DFT (PBE) run on Mo3Al [Pm-3m], on the lattice of Mo3Ni finished: DOS within ~0.2 eV of E_F = 0.760 states/eV per atom, mean magnitude of the group velocity on the Fermi surface = 4.585 10⁵ m/s
DFT (PBE) run on ZrTa2C3 [P-3m1] finished: DOS within ~0.2 eV of E_F = 0.284 states/eV per atom